First-principles data

compound & theory & lg(k_fwd/s⁻¹) at 200 °C & lg(k_fwd/s⁻¹) at 300 °C & lg(k_fwd/s⁻¹) at 400 °C & log10 of the site-normalized backward rate constant in s⁻¹ at unit coverages, 300 °C \\
\hline
surface reaction CH₂C(O)CHCO_ads → CHC(O)CHCO_ads + H_ads on single-crystal Rh(100) & harmonic transition-state theory on RPBE//rev-vdW-DF2 & 4.8 & 6.3 & 7.3 & 7.7 \\